Computed values

## NaO3 in I4/mcm
SevenNet-l3i5 (machine-learned potential) results
lowest zone-centre optic mode frequency (negative when imaginary): 74.62 1/cm

## Ag8SeS3 in Pm-3m
DFT-PBE results
lowest zone-centre optic mode frequency (negative when imaginary): -31.53 1/cm